Simulation summary

With OFR2, we obtain for hexagonal YAu5 (P-62m, hexagonal) (remark: doubtful: the average over energy may be far from the value at the Fermi level itself, and can even change the other way) a mean density of states in a window of roughly ±0.2 eV centred on EF of 0.443 states/eV per atom.
Calculations on La3AuGa2 (P4/mmm) (-0.75% biaxial strain in the (001) plane) with optPBE-vdW yield a mean atomic volume of 27.1 Å³ per atom.
Calculations on rhombohedral PbSnTe2 (R3m, rhombohedral) (+1.2% [1-100] uniaxial strain) with HSE06 hybrid DFT yield a mean atomic volume of 35.1 Å³ per atom.
With Stillinger-Weber (force field), we obtain for Zn2SeTe (P3m1) a G_Hill of 32.74 GPa, a Young's modulus (Voigt–Reuss–Hill average) of 86.19 GPa, a single-crystal elastic constant C11 of 132.4 GPa, a single-crystal elastic constant C12 of 63.30 GPa, a single-crystal elastic constant C13 of 49.13 GPa and a single-crystal elastic constant C33 of 118.8 GPa.